First-principles data

We ran SCAN on Ca<sub>3</sub>SrBa<sub>2</sub>As<sub>6</sub> (R32, #155) and found that its V/N is 31 Å^3/atom.
When AuSr<sub>2</sub>N (R-3m, #166) is calculated with PET-MAD-S 1.6 (machine-learned potential), the second-order elastic constant C<sub>11</sub> is 69.50 GPa, the second-order elastic constant C<sub>12</sub> is 31.55 GPa, the second-order elastic constant C<sub>13</sub> is 29.04 GPa, the second-order elastic constant C<sub>33</sub> is 84.23 GPa and the second-order elastic constant C<sub>44</sub> is 16.67 GPa.
We ran vdW-DF3-opt1 on H2BiSbS4 (Cm) and found that its frequency of the highest optical mode at Γ in the computed cell is 2474 cm⁻¹.
When Zr3SeS2 (R32) is calculated with OFR2, the mixing enthalpy with respect to P-6m2 ZrS and P-6m2 ZrSe is 19.29 meV per atom.